| Compound | Symmetry | Case | Theory | Result |
|---|---|---|---|---|
| MgLaCu2Si2 (magnesium lanthanum copper silicide) | C2/m | neutral antisite Mg on the Si sublattice, 24 atoms/cell | HSE06 | N(E) within ~0.4 eV of EF 0.263 states/eV per atom |
| Pt-Pd compound Pt3Pd | P6_3/mmc | - | r²SCAN | heat of formation 0.03 eV per atom |
| Ta-W-Mo compound Ta3W2Mo4 | P-3m1 | Mn on the Ta site (14-fold site), substitution level 1/12 | r2SCAN+SOC | N(E) within ~0.4 eV of EF 0.458 states/eV per atom |
| Y4RuIr2 | R-3m | neutral Y-on-Ru antisite, 28-atom cell, from the pure elements | r²SCAN | formation energy 1.95 eV |